First-principles data

Within r2SCAN meta-GGA, cubic magnesium germanide(311) (thickness t = 9.6 Å) is found to have a ⟨dNN⟩ of 2.632 Å, a z_max − z_min of the slab's atomic positions of 8.269 Å and a shortest nearest-neighbor distance of 2.525 Å.
η-AuSn4(001) in Ccce, #68 (thickness t = 6.6 Å) was studied in DFT (PBE), where its ⟨dNN⟩ equals 2.741 Å, its z_max − z_min of the slab's atomic positions equals 4.789 Å and its shortest nearest-neighbor distance equals 2.725 Å.